| crystal | system | method | remark | result |
|---|---|---|---|---|
| amorphous SiO2 with 4.1 OH per nm² | reaction O-H* + Ru(tmm)(CO)3 → O-Ru(CO)3(tmm·H)* (Ru(tmm)(CO)3 = tricarbonyl(trimethylenemethane)ruthenium) at a full inhibitor layer of octylphosphonic acid (bound by OctPO3H2 + OH* → PC8H18O3* + H2O; 4.1 per nm²), less one molecule per cell,, 1.45 nm² cell | HSE06-D3(BJ)//r2SCAN+rVV10 | not checked against measurements; one patch of a glass that a learned potential made; the reference layer relaxed to a lower form; the slab has a lower form | reaction energy (from the separated reactants to the adsorbed products) 1.13 eV |
| bare ruthenium(0001) | reaction [C2H5S2]* + Ru(tmm)(CO)3 → [C2H5S2]Ru(tmm)(CO)2* + CO (Ru(tmm)(CO)3 = tricarbonyl(trimethylenemethane)ruthenium) at a full inhibitor layer of 1,2-ethanedithiol (bound by ethanedithiol → C2H5S2* + ½ H2; 3.2 per nm²), 1.57 nm² cell | r2SCAN+rVV10 | not checked against measurements | reaction energy (from the separated reactants to the separated products) 0.70 eV |
| bare TiN(100) | reaction RuCpEt(CO)2 → Ru(C5H5)(CO)2* + Et* (RuCpEt(CO)2 = dicarbonyl(cyclopentadienyl)(ethyl)ruthenium) at a full inhibitor layer of acetic acid (bound by AcOH → C2H3O2* + ½ H2; 5.6 per nm²), 1.78 nm² cell | optB88-vdW//r2SCAN+rVV10 | not checked against measurements; a product has no bond to the surface, and might desorb; other bonds change too | reaction energy (from the separated reactants to the adsorbed products) 1.32 eV |
| bare molybdenum(110) | reaction MoO2Cl2 → MoO2Cl2* (between the inhibitors) at a full inhibitor layer of hexanethiol (bound by HexSH → C6H13S* + ½ H2; 5.9 per nm²), less one molecule per cell,, 1.54 nm² cell | rev-vdW-DF2//r2SCAN+rVV10 | not checked against measurements; the inhibitors move aside, over an unknown barrier; the reference layer relaxed to a lower form | reaction energy (from the separated reactants to the adsorbed products) -2.99 eV |
| Ru(chd)(CO)2*-decorated amorphous Al2O3 (7.2 OH per nm²), made by Ru(chd)(CO)3 → Ru(chd)(CO)2* + CO | reaction Ru(chd)(CO)2* + H2 → Ru(chd)(CO)2(H2) (which leaves the surface), 1.11 nm² cell | optB88-vdW//r2SCAN+rVV10 | not checked against measurements; one patch of a glass that a learned potential made; the slab has a lower form | reaction energy (from the separated reactants to the adsorbed products) 0.11 eV; reaction energy (from the separated reactants to the separated products) 1.05 eV; desorption energy of the gaseous product 0.95 eV |
| non-crystalline RuO2 skin on Ru(0001) carrying 3.8 OH groups per nm² (native oxide of ruthenium, modelled) | reaction O-H* + HfCp(OMe)3 → O-Hf(C5H5)(OMe)2* + MeOH (HfCp(OMe)3 = (cyclopentadienyl)trimethoxohafnium), 1.57 nm² cell | optB88-vdW//r2SCAN+rVV10 | not checked against measurements; its electronic state is in doubt; one patch of a glass that a learned potential made; the path is probably at a poor site | reaction energy (from the separated reactants to the separated products) -0.71 eV; reaction energy (from the separated reactants to the separated products, with the surface annealed) -1.13 eV |
| amorphous WO3 with 4.1 OH/nm² (model of the native oxide on W) | reaction O-H* + Hf(NMe2)4 → O-Hf(NMe2)3* + HNMe2 (Hf(NMe2)4 = tetrakis(dimethylamido)hafnium) at a full inhibitor layer of 3-hexyne (bound by hexyne + H* → C6H11*; 2.7 per nm²), less one molecule per cell,, 1.46 nm² cell | HSE06-D3(BJ)//r2SCAN+rVV10 | not checked against measurements; one patch of a glass that a learned potential made; other bonds change too | reaction energy (from the separated reactants to the adsorbed products) -0.95 eV; reaction energy (from the separated reactants to the separated products) -0.23 eV |
| clean (111) face of CoSi2 exposing a Si-Co-Si triple layer | reaction Ru(tmm)(CO)3 → Ru(tmm)(CO)2* + CO* (Ru(tmm)(CO)3 = tricarbonyl(trimethylenemethane)ruthenium) at a full inhibitor layer of (dimethylamino)trimethylsilane (bound by SiMe3(NMe2) → SiC5H14N* + H*; 2.7 per nm²), less one molecule per cell,, 1.10 nm² cell | r2SCAN+rVV10 | not checked against measurements | reaction energy (from the separated reactants to the adsorbed products) -1.95 eV |
| bare Cu(111) | reaction HfCl4 → HfCl3* + Cl* at a full inhibitor layer of butanoic acid (bound by nPrCOOH → C4H7O2* + ½ H2; 6.1 per nm²), less one molecule per cell,, 1.48 nm² cell | r2SCAN+rVV10 | not checked against measurements; the inhibitors move aside, over an unknown barrier | reaction energy (from the separated reactants to the adsorbed products) -1.93 eV |
| native oxide of Co metal (wurtzite CoO(0001) model, 5.7 bridging OH groups per nm²) | reaction [C2H5O]* + Hf(NMe2)4 → NMe2* + [C2H5O]Hf(NMe2)3 (Hf(NMe2)4 = tetrakis(dimethylamido)hafnium) at a full inhibitor layer of ethanol (bound by EtOH + OH* → C2H5O* + H2O; 5.7 per nm²), less one molecule per cell,, 1.40 nm² cell | r2SCAN+rVV10 | not checked against measurements; other bonds change too | reaction energy (from the separated reactants to the separated products) 0.15 eV |
| pristine cubic TaN(100), distorted | reaction C2H3O2* → C2H3O* + O* at a full inhibitor layer of acetic acid (bound by AcOH → C2H3O2* + ½ H2; 5.2 per nm²), 1.54 nm² cell | optB88-vdW//r2SCAN+rVV10 | r2SCAN+rVV10 missed its lab check on layers' densities and losses; the ideal slab's distortion is peculiar to this cell; the products may lie far above their lowest places | reaction energy (to the adsorbed products) 1.58 eV |
| W(110), with half a layer of O in threefold hollows (2×1) | reaction Hf(NMe2)4 → Hf(NMe2)3* + NMe2* (Hf(NMe2)4 = tetrakis(dimethylamido)hafnium) at a full inhibitor layer of aniline (bound by aniline → C6H6N* + ½ H2; 3.5 per nm²), 1.70 nm² cell | r2SCAN+rVV10 | not checked against measurements; the inhibitors move aside, over an unknown barrier | reaction energy (from the separated reactants to the adsorbed products) 0.45 eV |
| O-MoH(C5H5)2*-modified a-HfO2 (6.7 OH per square nanometre), the chemisorbed product of O-H* + MoCp2H2 → O-MoH(C5H5)2* + H2 | reaction MoH(C5H5)2* + H2 → MoH2(C5H5)* + CpH, 1.19 nm² cell | r2SCAN+rVV10 | not checked against measurements; one patch of a glass that a learned potential made; the reference surface relaxed to a lower form | reaction energy (from the separated reactants to the adsorbed products) 0.42 eV; reaction energy (from the separated reactants to the separated products) 1.45 eV; reaction energy (from the separated reactants to the separated products, with the surface annealed) 0.86 eV; desorption energy of the gaseous product 1.03 eV |
| amorphous MoO3 with 4.1 OH per nm² (a model of molybdenum's native oxide) | reaction O-H* + Ru(EtCp)2 → O-Ru(EtCp)* + EtCpH (Ru(EtCp)2 = bis(ethylcyclopentadienyl)ruthenium) at a full inhibitor layer of bis(dimethylamino)dimethylsilane (bound by SiMe2(NMe2)2 + H* → SiC4H12N* + C2H7N; 2.0 per nm²), less one molecule per cell,, 1.46 nm² cell | r2SCAN+rVV10 | not checked against measurements; one patch of a glass that a learned potential made | reaction energy (from the separated reactants to the adsorbed products) -0.48 eV; reaction energy (from the separated reactants to the separated products) 0.88 eV |
| H-terminated 4H-SiC(0001) (one H per surface Si atom) | reaction Mo(PhEt)2 → Mo(PhEt)* + PhEt (Mo(PhEt)2 = bis(ethylbenzene)molybdenum), 0.98 nm² cell | optB88-vdW//r2SCAN+rVV10 | not checked against measurements; a structure isn't fully relaxed; on the hexagonally stacked one of this polytype's two terraces | reaction energy (from the separated reactants to the separated products) 0.40 eV |
| hydroxylated hexagonal La2O3(0001), with 10.0 OH per nm² | reaction HfCl4 → HfCl3* + Cl* at a full inhibitor layer of aniline (bound by aniline + OH* → C6H6N* + H2O; 3.3 per nm²), less one molecule per cell,, 1.20 nm² cell | optB88-vdW//r2SCAN+rVV10 | not checked against measurements; other bonds change too; the inhibitors move aside, over an unknown barrier; the slab has a lower form; the surface has many forms, and lower ones may exist | reaction energy (from the separated reactants to the adsorbed products) -2.18 eV |
| bare Co(0001) | reaction Mo(PhEt)2 → Mo(PhEt)* + PhEt* (Mo(PhEt)2 = bis(ethylbenzene)molybdenum), 1.47 nm² cell | rev-vdW-DF2//r2SCAN+rVV10 | not checked against measurements; a structure isn't fully relaxed | reaction energy (from the separated reactants to the adsorbed products) -2.90 eV |
| bare β-Mo2N(001) | reaction SiMe3(NMe2) → SiMe3* + NMe2* (SiMe3(NMe2) = (dimethylamino)trimethylsilane), 1.44 nm² cell | rev-vdW-DF2//r2SCAN+rVV10 | not checked against measurements; its electronic state is in doubt; r2SCAN+rVV10's magnetism here may be an artefact; the path was followed in a higher electronic state; the slab has a lower form | reaction energy (from the separated reactants to the adsorbed products) -1.26 eV |
| hydroxylated rutile SnO2(110) with terminal and bridging OH at 4.7 and 4.7 per nm² respectively | reaction O-H* + MoO2Cl2 → O-MoO2Cl* + HCl at a full inhibitor layer of (dimethylamino)trimethylsilane (bound by SiMe3(NMe2) + H* → SiC3H9* + C2H7N; 2.3 per nm²), 1.29 nm² cell | r2SCAN+rVV10 | not checked against measurements; sensitive to the slab's thickness | reaction energy (from the separated reactants to the separated products) 1.01 eV |
| Si(100)-(2×1), with one NH2 and one H on each dimer, and every NH2 on the same side of the row | reaction Mo(CO)6 → MoC6O6(NH2)* (in which the surface's Si-N bond parts, with what it took from the surface in brackets), 1.18 nm² cell | HSE06-D3(BJ)//r2SCAN+rVV10 | not checked against measurements | reaction energy (from the separated reactants to the adsorbed products, with the surface annealed) -0.31 eV |
| bare platinum(111) | reaction MoCl5 → MoCl4* + Cl* at a full inhibitor layer of pyridine (bound by pyridine → C5H4N* + ½ H2; 4.2 per nm²), 1.67 nm² cell | r2SCAN+rVV10 | not checked against measurements; a product has no bond to the surface, and might desorb | reaction energy (from the separated reactants to the adsorbed products) -1.50 eV |
| dimerized (100) face of Si0.5Ge0.5 (2×1 reconstruction, every dimer atom singly H-terminated) | reaction Si-H* + Si3H8 → Si-SiH(SiH3)2* + H2, 1.22 nm² cell | HSE06-D3(BJ)//r2SCAN+rVV10 | not checked against measurements; one random arrangement of the alloy | reaction energy (from the separated reactants to the adsorbed products) -0.82 eV; reaction energy (from the separated reactants to the separated products) -0.73 eV; desorption energy of the gaseous product 0.09 eV |
| bare C54-TiSi2(001) | reaction C5H13O2Si* + H2 → C5H14O2Si + H* at a full inhibitor layer of trimethoxy(propyl)silane (bound by Si(nPr)(OMe)3 → SiC5H13O2* + CH3O*; 1.3 per nm²), 1.57 nm² cell | optB88-vdW//r2SCAN+rVV10 | r2SCAN+rVV10 missed its lab check on layers' densities and losses; the slab has a lower form | reaction energy (from the separated reactants to the adsorbed products) 0.30 eV; reaction energy (from the separated reactants to the separated products) 2.05 eV; desorption energy of the gaseous product 1.76 eV |
| hydroxylated wurtzite ZnO(0001), with 5.6 bridging OH per nm² | reaction O-H* + HfCl4 → O-HfCl3* + HCl at a full inhibitor layer of (dimethylamino)trimethylsilane (bound by SiMe3(NMe2) + H* → SiC3H9* + C2H7N; 2.8 per nm²), 1.44 nm² cell | rev-vdW-DF2//r2SCAN+rVV10 | not checked against measurements; a surface atom is drawn up, over an unknown barrier; other bonds change too; the polar slab has an unscreened field | reaction energy (from the separated reactants to the separated products) -0.67 eV |
| hydroxylated m-ZrO2(-111) surface (4.5 bridging OH/nm²) | reaction O-H* + Ru(cymene)(chd) → O-Ru(chd)(cymene·H)* (Ru(cymene)(chd) = (1,3-cyclohexadiene)(p-cymene)ruthenium), 1.33 nm² cell | r2SCAN+rVV10 | not checked against measurements | reaction energy (from the separated reactants to the adsorbed products) 0.08 eV |